Simulation summary

Compound, Space group, System, Method, Remark, Result
RuO2, P42/mnm, -1.5% biaxial strain in the (001) plane, PET-OMat-S (machine-learned potential), -, frequency of the lowest Γ-point optical mode (negative values denote imaginary frequencies) 194.1 cm⁻¹
Sr2HfS4, I4/mmm, -, PBEsol, without LO-TO splitting, top zone-centre optical mode 401 cm⁻¹
YPt2Al3, P6/mmm, -, MACE-MPA-0 (machine-learned potential), -, atomic volume 17.5 Å3/atom
Ga3AlP2As2, P3m1, +0.8% uniaxial strain along [1-100], PBEsol, -, calculated VBM–CBM gap 0.91 eV
Hf3Se5Te, P3m1, -, r2SCAN+D3(BJ), -, electronic DOS in a window of about ±0.2 eV centered on the Fermi energy 0.132 states/eV per atom
HfTaGaC, P-3m1, +0.5% biaxial strain in the (11-20) plane, HSE06, -, electronic DOS in a window of about ±0.2 eV centered on the Fermi energy 0.236 states/eV per atom; total energy per atom referenced to zero strain 0.902 meV per atom; average of the two in-plane principal stresses (tension taken as positive) 1.868 GPa
BaSrTiSeS3, P21, -, HSE06, -, crystal density 3.743 g/cc; mean NN distance 2.501 Å; a-axis lattice constant 6.913 Å; unit-cell edge length c 8.716 Å; cell angle beta (conventional cell) 108.2 deg; average nearest-neighbor distance for sulfur atoms 2.239 Å
SrInO3, Pm-3m, -, PBEsol, -, atomic volume 14.2 Å3/atom